r2SCAN+rVV10 shifted to the HSE06 gap predicts that C₁₁H₁₄ClN₃O₃S (P1̄) has an Abbe number (νd) of 5.5.
r2SCAN+rVV10 shifted to the HSE06 gap predicts that C₁₅H₁₀Cl₂O (P1̄) has an Abbe number (νd) of 8.5.
r2SCAN+rVV10 shifted to the HSE06 gap predicts that Cs2TeBr2F4 (I4/mmm) has an Abbe number (νd) of 7.9.
r2SCAN shifted to the HSE06 gap gives α-NaN₃ an Abbe number (νd) of 31.
r2SCAN+rVV10 shifted to the HSE06 gap gives C₂₂H₃₀N₄O₁₂Zn₃ (P1̄) an Abbe number (νd) of 8.7.
r2SCAN+rVV10 shifted to the HSE06 gap gives C28H26N4O6 (P-1) an Abbe number (νd) of 13.
r2SCAN shifted to the HSE06 gap predicts that Rb₂PdF₅ (P4/mmm) has an Abbe number (νd) of 3.6.
r2SCAN+rVV10 shifted to the HSE06 gap predicts that C14H8N2O6U (P-1) has an Abbe number (νd) of 9.5.
r2SCAN+rVV10 shifted to the HSE06 gap predicts that C32H36N2O4S2 (P-1) has an Abbe number (νd) of 4.6.
r2SCAN shifted to the HSE06 gap predicts that RbSeO₂Cl (P2₁/m) has an Abbe number (νd) of 7.6.
r2SCAN+rVV10 shifted to the HSE06 gap gives C22H16N2 (P-1) an Abbe number (νd) of 11.
r2SCAN+rVV10 shifted to the HSE06 gap predicts that C₅H₉N₂NaO₆ (P1̄) has an Abbe number (νd) of 7.2.
r2SCAN+rVV10 shifted to the HSE06 gap gives C₁₁H₁₁NOS₂ (P1̄) an Abbe number (νd) of 8.4.
r2SCAN+rVV10 shifted to the HSE06 gap gives CsBrCl (I4/mmm) an Abbe number (νd) of 6.9.
r2SCAN+rVV10 shifted to the HSE06 gap gives C5H5BF3NO (P-1) an Abbe number (νd) of 12.
r2SCAN+rVV10 shifted to the HSE06 gap predicts that AuF2 (Immm) has an Abbe number (νd) of 3.1.